{"compound": "Ta2Ru5As", "space_group": "Pbam", "system": "(100) surface, 13.5 Å film", "method": "r2SCAN+D3(BJ)-ATM", "average DOS within approximately ±0.2 eV of the Fermi level [states/eV per atom]": 0.558}
{"compound": "tetragonal Ti3Ir2Pt(110) surface", "space_group": "P4/mmm, #123", "system": "8.1 Å thick film", "method": "DFT (PBEsol)", "average DOS within approximately ±0.2 eV of the Fermi level [states/eV per atom]": 1.087}